amorphous In-Ga mixed oxide with a molar In-to-Ga ratio of 2:1, O atom (bonded to 3 In and 1 Ga; 2.79 Å from the defect) at an O vacancy (charge +2; the missing O was bonded to 3 In and 1 Ga; nearest metals In at 2.3 Å, Ga at 2.4 Å, In at 2.5 Å, In at 3.2 Å and Ga at 3.5 Å) / LAK on r2SCAN geometries (remark: such values missed their lab check; a learned potential made the glass) / ¹⁷O quadrupole coupling constant (C_Q) -2.93 MHz